DFT results

[r2SCAN] Fe4Ni7Rh (P-1): density of states at the Fermi level = 0.66 per eV per atom